Calculated properties

Within r²SCAN+U and HSE06, CuAl$_{2}$CrTi$_{2}$S$_{8}$ (Cm, no. 8) (remark: signs depend on the cell's orientation) is found to have a piezoelectric stress coefficient e$_{31}$ of 0.08 C m⁻², a piezoelectric stress coefficient e$_{32}$ of 0.12 C m⁻², a piezoelectric stress coefficient e$_{33}$ of -0.02 C m⁻² and a piezoelectric stress coefficient e$_{35}$ of 0.06 C m⁻². Within r²SCAN+rVV10 and r²SCAN, Ag2ZnSnTeS3 (Cm, no. 8) (remark: signs depend on the cell's orientation) is found to have a piezoelectric stress coefficient e$_{31}$ of 0.14 C m⁻², a piezoelectric stress coefficient e$_{32}$ of -0.19 C m⁻², a piezoelectric stress coefficient e$_{33}$ of -0.10 C m⁻² and a piezoelectric stress coefficient e$_{35}$ of 0.02 C m⁻². Within r2SCAN, Ta$_{9}$NbO$_{25}$ (I$\bar{4}$, no. 82) (remark: signs depend on the cell's orientation) is found to have a piezoelectric stress coefficient e$_{14}$ of -0.01 C m⁻², a piezoelectric stress coefficient e$_{15}$ of -0.09 C m⁻², a piezoelectric stress coefficient e$_{31}$ of -0.05 C m⁻² and a piezoelectric stress coefficient e$_{36}$ of -0.09 C m⁻². Within r2SCAN, AlBiHf2Ni2 (I-42d) (remark: signs depend on the cell's orientation) is found to have a piezoelectric stress coefficient e$_{14}$ of -0.07 C m⁻² and a piezoelectric stress coefficient e$_{36}$ of -0.01 C m⁻². Within r²SCAN+rVV10 and r²SCAN, 3R-MoSeS (R3m, no. 160) (remark: signs depend on the cell's orientation) is found to have a piezoelectric stress coefficient e$_{15}$ of -0.03 C m⁻², a piezoelectric stress coefficient e$_{22}$ of -0.53 C m⁻², a piezoelectric stress coefficient e$_{31}$ of -0.02 C m⁻² and a piezoelectric stress coefficient e$_{33}$ of -0.19 C m⁻². Within r²SCAN+U and HSE06, Bi$_{6}$FeNb$_{3}$O$_{18}$ (P1, no. 1) (remark: signs depend on the cell's orientation) is found to have a piezoelectric stress coefficient e$_{31}$ of 0.64 C m⁻², a piezoelectric stress coefficient e$_{32}$ of 0.45 C m⁻², a piezoelectric stress coefficient e$_{33}$ of 1.28 C m⁻², a piezoelectric stress coefficient e$_{34}$ of -0.05 C m⁻², a piezoelectric stress coefficient e$_{35}$ of 0.18 C m⁻² and a piezoelectric stress coefficient e$_{36}$ of -0.14 C m⁻². Within r²SCAN+U and HSE06, MgV2O2F6 (P1) (remark: signs depend on the cell's orientation) is found to have a piezoelectric stress coefficient e$_{31}$ of 0.03 C m⁻², a piezoelectric stress coefficient e$_{32}$ of 0.08 C m⁻², a piezoelectric stress coefficient e$_{33}$ of 0.00 C m⁻², a piezoelectric stress coefficient e$_{34}$ of -0.02 C m⁻², a piezoelectric stress coefficient e$_{35}$ of 0.04 C m⁻² and a piezoelectric stress coefficient e$_{36}$ of -0.22 C m⁻². Within r2SCAN, BaHfGe$_{2}$O$_{7}$ (C2, no. 5) (remark: signs depend on the cell's orientation) is found to have a piezoelectric stress coefficient e$_{34}$ of -0.12 C m⁻² and a piezoelectric stress coefficient e$_{36}$ of -0.33 C m⁻². iseite (Mn$_{2}$Mo$_{3}$O$_{8}$) was studied in r²SCAN+U and HSE06 (remark: signs depend on the cell's orientation), where its piezoelectric stress coefficient e$_{15}$ equals 0.21 C m⁻², its piezoelectric stress coefficient e$_{31}$ equals 0.26 C m⁻² and its piezoelectric stress coefficient e$_{33}$ equals 0.19 C m⁻². Within r2SCAN, ZrW2O8 (P213) (remark: signs depend on the cell's orientation) is found to have a piezoelectric stress coefficient e$_{14}$ of 0.17 C m⁻². LiGa(SeO$_{3}$)$_{2}$ (I$\bar{4}$2d, no. 122) was studied in r2SCAN (remark: signs depend on the cell's orientation), where its piezoelectric stress coefficient e$_{14}$ equals -0.21 C m⁻² and its piezoelectric stress coefficient e$_{36}$ equals 0.04 C m⁻². Within r²SCAN+rVV10 and r²SCAN, Cu$_{2}$MgSnTe$_{4}$ (I$\bar{4}$2m, no. 121) (remark: signs depend on the cell's orientation) is found to have a piezoelectric stress coefficient e$_{14}$ of 0.07 C m⁻² and a piezoelectric stress coefficient e$_{36}$ of 0.00 C m⁻².